Computed values

[TASK] oxygen vacancy near the HfO₂/Ge(001) interface, 0.4 Å into the amorphous HfO2 from interface 1, the upper (001) face of Ge against HfO2, at a site bonded to 2 Ge + 1 Hf (remark: one site in one model; one charge is only metastable; the same calculation in HSE06 missed its lab check): 0/-2 CTL with respect to the VBM of Ge = 0.80 eV
[DFT-HSE06] O3≡Ge• dangling bond near the GeO₂/Ge(111) interface, 5.9 Å into the amorphous GeO2 from interface 2 (remark: one site in one model; this method missed its lab check): 0/-1 CTL with respect to the VBM of Ge = 0.50 eV, E_CBM(Ge) − ε(0/-1) = 0.16 eV, (0/-1) charge transition level above the VBM of amorphous GeO₂ = 3.85 eV, trap level (0/-1) below EC of a-GeO₂ = 1.34 eV